First-principles data

Within harmonic transition-state theory on RPBE//rev-vdW-DF2, decomposition of adsorbed Al(C₂H₅)₂ to adsorbed Al(C₂H₅) and adsorbed C₂H₅ on Al/Rh-terminated RhAl(110) is found to have a log10 k_f(200 °C) in s⁻¹ of 10.9, a log10 k_f(300 °C) in s⁻¹ of 11.2, a log10 k_f(400 °C) in s⁻¹ of 11.5 and a log10 of the reverse reaction rate per site in s⁻¹ at unit coverages and 300 °C of 7.4.
the reaction acac* → CH3C(CH)O* + CH3CO* on Ru(10-15) (acac: acetylacetonate) was studied in harmonic transition-state theory on r²SCAN+rVV10//rev-vdW-DF2 (remark: the same calculation in rev-vdW-DF2 missed its lab check on barriers), where its log10 k_f(200 °C) in s⁻¹ equals 6.0, its log10 k_f(300 °C) in s⁻¹ equals 7.3, its log10 k_f(400 °C) in s⁻¹ equals 8.2 and its log10 of the reverse reaction rate per site in s⁻¹ at unit coverages and 300 °C equals 6.4.
the loss of one H atom from adsorbed 2,4-pentanedionate to give CH₃C(O)CHC(CH₂)O(a) and H(a) on Rh(111) (acac: acetylacetonate) was studied in harmonic transition-state theory on r²SCAN+rVV10//rev-vdW-DF2 (remark: the same calculation in rev-vdW-DF2 missed its lab check on barriers; the slab's lower magnetic state isn't used), where its log10 k_f(200 °C) in s⁻¹ equals 11.2, its log10 k_f(300 °C) in s⁻¹ equals 11.6, its log10 k_f(400 °C) in s⁻¹ equals 11.9 and its log10 of the reverse reaction rate per site in s⁻¹ at unit coverages and 300 °C equals 6.8.
the surface reaction CHNH₂_ads → CNH₂_ads + H_ads on Ti₅Si₃(0001), Si/Ti termination was studied in harmonic transition-state theory on RPBE//rev-vdW-DF2 (remark: the program warned about an electronic state; its magnetic state may differ from rev-vdW-DF2's), where its log10 k_f(200 °C) in s⁻¹ equals 5.9, its log10 k_f(300 °C) in s⁻¹ equals 7.2 and its log10 k_f(400 °C) in s⁻¹ equals 8.1.
CHCHC(ads) → CHC(ads) + CH(ads) on Mo₃Si(110) with Si termination was studied in harmonic transition-state theory on r²SCAN+rVV10//rev-vdW-DF2 (remark: the same calculation in rev-vdW-DF2 missed its lab check on barriers), where its log10 k_f(200 °C) in s⁻¹ equals -5.2, its log10 k_f(300 °C) in s⁻¹ equals -1.9, its log10 k_f(400 °C) in s⁻¹ equals 0.4 and its log10 of the reverse reaction rate per site in s⁻¹ at unit coverages and 300 °C equals 5.8.
the reaction N2* → 2 N* on Mo/N-terminated β-Mo2N(001) was studied in harmonic transition-state theory on RPBE//rev-vdW-DF2 (remark: the barrier may be too low, as DFT didn't follow the whole path), where its log10 k_f(200 °C) in s⁻¹ equals -1.7, its log10 k_f(300 °C) in s⁻¹ equals 0.9, its log10 k_f(400 °C) in s⁻¹ equals 2.8, its log10 of the reverse reaction rate per site in s⁻¹ at unit coverages and 300 °C equals -9.4 and its log10 γ at 300 °C, γ = reaction probability per gas-surface collision equals -11.4.
Within harmonic transition-state theory on RPBE//rev-vdW-DF2, the reaction Ti(CH3)2(Cp)* → Ti(CH3)(Cp)* + CH3* on N/Ti-terminated TiN(100) is found to have a log10 k_f(200 °C) in s⁻¹ of 1.4, a log10 k_f(300 °C) in s⁻¹ of 3.5, a log10 k_f(400 °C) in s⁻¹ of 5.0 and a log10 of the reverse reaction rate per site in s⁻¹ at unit coverages and 300 °C of 5.1.
the reaction IrCp(CO)2* → Ir(cyclo[CCHCHCHCH])(CO)2* + H* on Ir(211) was studied in harmonic transition-state theory on r²SCAN+rVV10//rev-vdW-DF2 (remark: the same calculation in rev-vdW-DF2 missed its lab check on barriers; a pose with a barely broken bond is lower; it probably has a faster way to split), where its log10 k_f(200 °C) in s⁻¹ equals 7.6, its log10 k_f(300 °C) in s⁻¹ equals 8.8 and its log10 k_f(400 °C) in s⁻¹ equals 9.6.
the surface reaction SiICH₂CHCH₂_ads → SiCH₂CHCH₂_ads + I_ads on CoSi(100), Co/Si termination was studied in harmonic transition-state theory on rev-vdW-DF2 (remark: this method missed its lab check on barriers), where its log10 k_f(200 °C) in s⁻¹ equals 8.0, its log10 k_f(300 °C) in s⁻¹ equals 8.7, its log10 k_f(400 °C) in s⁻¹ equals 9.2 and its log10 of the reverse reaction rate per site in s⁻¹ at unit coverages and 300 °C equals 11.3.
the reaction CH3C(CH2)(CH3)N* → CH3C(CH3)N* + CH2* on W(110) was studied in harmonic transition-state theory on rev-vdW-DF2 (remark: this method missed its lab check on barriers), where its log10 k_f(200 °C) in s⁻¹ equals 8.2, its log10 k_f(300 °C) in s⁻¹ equals 9.2, its log10 k_f(400 °C) in s⁻¹ equals 9.8 and its log10 of the reverse reaction rate per site in s⁻¹ at unit coverages and 300 °C equals 4.1.
the surface reaction Si₃H₈* + Cl* → SiH₃SiH₂SiH₂* + HCl* on the Ru/Si-terminated (110) surface of CsCl-type RuSi was studied in harmonic transition-state theory on rev-vdW-DF2 (remark: this method missed its lab check on barriers; an adsorbate has partly split), where its log10(k_f/s⁻¹) at 200 °C, per site at unit coverages equals 1.2, its log10(k_f/s⁻¹) at 300 °C, per site at unit coverages equals 3.1, its log10(k_f/s⁻¹) at 400 °C, per site at unit coverages equals 4.5 and its log10 of the reverse reaction rate per site in s⁻¹ at unit coverages and 300 °C equals 9.7.
the reaction CN* → C* + N* on Si-terminated C49-TiSi2(021) (axes a < c < b) was studied in harmonic transition-state theory on rev-vdW-DF2 (remark: this method missed its lab check on barriers), where its log10 k_f(200 °C) in s⁻¹ equals 6.3, its log10 k_f(300 °C) in s⁻¹ equals 7.5, its log10 k_f(400 °C) in s⁻¹ equals 8.4 and its log10 of the reverse reaction rate per site in s⁻¹ at unit coverages and 300 °C equals -4.3.